Computed values

The (001) facet of orthorhombic perovskite MgGeO₃ (thickness t = 7.4 Å) was studied in LAK, where its E_vac − E_CBM equals 4.49 eV.
A neutral Pd vacancy (site 1 of 2) in ordered Pd₃Zn₀.₅Hg₀.₅ in #187 (24-atom supercell, referenced to the pure elements) was studied in r2SCAN (remark: doubtful: it includes the strain energy of another functional's geometry), where its ΔE_f equals 0.51 eV.
Within r2SCAN+rVV10, Al on the Sn site in S2 Sn1 in #141 (1 out of 8) is found to have a cell spin magnetic moment of 1 μB and a highest spin magnetic moment among all atomic sites of 0.085 μB.
Within PET-OMat-S+D3(BJ) (machine-learned potential), a neutral Y antisite on the Sc site in O3 Sc1 Y1 in #2 (30-atom supercell, referenced to the pure elements) is found to have a ΔE_f of -0.17 eV.
Within SevenNet-0 (machine-learned potential), ordered Sn₀.₅Si₀.₂₅Ge₀.₂₅O₂ in #47 (remark: doubtful: the cell and its end members may not have kept one structure) is found to have an energy of mixing ΔE_mix (reference states: SnGeO₄ and SnSiO₄, both in space group Pmmm) of -5.631 meV/atom.
Within PBE, B on the N site in B1 ZrN (12.5% B doping) (remark: doubtful) is found to have a DOS near E_F (about ±0.4 eV) of 0.300 states/eV per atom.
Within PBEsol+D3, the (101) facet of ordered Ba₀.₅Sr₀.₅Cl₂ in #123 (thickness t = 12.3 Å) is found to have a γ_surf of 0.33 J/m².
Within CHGNet 0.3.0 (machine-learned potential), Ca3 Co1 O6 Ti1 in #167 is found to have a shear modulus (VRH average) of 45.57 GPa, a VRH-averaged elastic modulus E of 119.1 GPa, a single-crystal elastic constant C11 of 156.3 GPa, a single-crystal elastic constant C12 of 78.30 GPa, a single-crystal elastic constant C13 of 60.83 GPa and a single-crystal elastic constant C33 of 216.5 GPa.
Fe on the Ni site in Ni1 O1 in #139 (+2.4% equibiaxial strain parallel to (001), Fe doping level 25%) was studied in PBE (remark: not the ground state), where its spin polarization near the Fermi level equals -61.93 %.
Within r2SCAN, N substituting for C in Nb2InC MAX phase in P63/mmc (1 in 8) is found to have a substitution energy of -0.65 eV.
Within rev-vdW-DF2, Pt1 S1 Se5 Sn2 in #8 (remark: doubtful) is found to have a harmonic average of the effective mass of holes over crystal directions of 0.439 mₑ.
Within LAK, a neutral Al vacancy in ordered In₀.₅Al₀.₅Sb in #115 (32-atom supercell, referenced to the pure elements) (remark: doubtful: it includes the strain energy of another functional's geometry) is found to have a ΔE_f of 1.83 eV.
Ga1 Ge1 H1 Sr1 in #156 was studied in revPBE+D3(BJ), where its atomic volume equals 18.6 Å^3/atom.
Within PBE, As1 Si1 Ta1 in #129 is found to have a DOS near E_F (about ±0.2 eV) of 0.253 states/eV per atom.
The (110) facet of Ni3 Sn4 in #12 (thickness t = 11.4 Å) was studied in LDA, where its DOS near E_F (about ±0.2 eV) equals 0.625 states/eV per atom.
Within SevenNet-l3i5 (machine-learned potential), the (112̄0) facet of ordered Mg₀.₅Cd₀.₂₅Zn₀.₂₅O in #156 (thickness t = 8.2 Å) is found to have a γ_surf of 0.92 J/m².
The (112̄0) facet of rhombohedral BiAlO₃ in #161 (thickness t = 8.0 Å) was studied in PBEsol, where its γ_surf equals 1.31 J/m².
Within PBEsol, Sb4SeTe5 in C2/m is found to have a minimum interatomic distance of 2.982 Å.
Within PBE, the (110) facet of ordered LiCl₀.₅Br₀.₅ in #123 (thickness t = 10.7 Å) is found to have an ionization potential (IP) of 6.89 eV.
A neutral Sn-on-Ge antisite (next to 4 Si) in SnSi2CGe2 in P3m1 (24-atom cell, from the pure elements) was studied in SevenNet-0 (machine-learned potential), where its ΔE_f equals 0.66 eV.
Within LDA, the (010) surface of ZnSnAsP in Cc (12.2 Å film) is found to have an E_vac − E_CBM of 4.70 eV.
Cu3Pt in Pm-3m was studied in SCAN, where its DOS near E_F (about ±0.2 eV) equals 0.434 states/eV per atom and its average Fermi velocity equals 6.120 10⁵ m/s.
Within PBEsol, a neutral Ti vacancy in a sheet of Se2 Ti1 (supercell size: 36 atoms) is found to have a calculated E_LUMO − E_HOMO of 0.000 eV.
Within PBEsol, As1 Cu3 Se4 in #121 is found to have a DOS near E_F (about ±0.4 eV) of 0.391 states/eV per atom.
Au1 Cu1 Sn2 in #164 was studied in PBE, where its bulk modulus B equals 76 GPa.
Within LDA, the (010) facet of C5 Nb1 Ta3 Ti1 in #44 (thickness t = 4.4 Å) (remark: doubtful: it includes the strain energy of another functional's geometry) is found to have a γ_surf of 2.30 J/m².
Bi on the Hf site (4-fold site) in Hf3 N4 in #141 (1 out of 12) was studied in PBE (remark: doubtful), where its cell spin magnetic moment equals 0.111 μB and its highest spin magnetic moment among all atomic sites equals 0.015 μB.
Within revPBE, a neutral O vacancy (site 1 of 2) in Li1 O1 in #189 (Li-rich limit, 36-atom supercell) is found to have a ΔE_f of -2.34 eV.
A neutral Te antisite on the Pb site (site 2 of 4) in Cd1 Pb4 S1 Te4 in #8 (supercell size: 30 atoms) was studied in r2SCAN, where its calculated width of the largest electronic gap close to E_F equals 0.634 eV and its calculated E_LUMO − E_HOMO equals 0.634 eV.
A neutral N vacancy (site 2 of 4) in Ge3 N4 in #159 (supercell size: 28 atoms) was studied in PBE (remark: doubtful: the moment doesn't fit the electron count, so bands are partly filled on this k-mesh), where its cell spin magnetic moment equals 0.551 μB and its highest spin magnetic moment among all atomic sites equals 0.069 μB.
Within HSE06@PBE, the (100) facet of CsAuBr₃ perovskite in #139 (thickness t = 15.9 Å) is found to have a calculated energy band gap of 1.71 eV. Experimentally, bulk CsAuBr3 (distorted perovskite, I4/mmm) has an optical gap of 1.6 eV (optical reflectivity).
A sheet of InTe in P63/mmc (2 layers) was studied in PBEsol+D3, where its E_vac − E_CBM equals 3.92 eV.